Computed values

optB88-vdW predicts that TiMo3N2 (Imm2, no. 44) (+0.75% shear deformation between [010] and [100]) has a computed VBM–CBM gap of 0.00 eV. HSE06@PBE predicts that NaZnHF2 (Pmmm, no. 47) (under 5 GPa pressure) has a computed VBM–CBM gap of 4.59 eV. HSE06 hybrid DFT gives ZnHgAsBr (P3m1) (remark: doubtful: the step to a band edge, which was taken from another method's bands, may not hold here) a computed VBM–CBM gap of 0.00 eV. DFT (PBEsol) predicts that NiAs-type manganese(II) selenide (P6_3/mmc, no. 194) ((0001) biaxial strain, ε_∥ = +2%, ε_⊥ = 0) has a computed VBM–CBM gap of 0.00 eV. When unstrained MnSe (NaCl type, Fm-3m) is measured, the band gap is 2.5 eV. RPBE gives tetragonal diplatinum silicide (biaxially strained by +2.4% in the (110) plane) a computed VBM–CBM gap of 0.00 eV. PBE+D3 predicts that SnSi3O8 (C2, no. 5) has a computed VBM–CBM gap of 3.50 eV. mBJ gives NaLiC2 (C2/c, no. 15) a computed VBM–CBM gap of 4.93 eV. HSE06@PBE gives Zn2SSe (P3m1, no. 156) (biaxially strained by +3% in the (0001) plane) a computed VBM–CBM gap of 2.50 eV.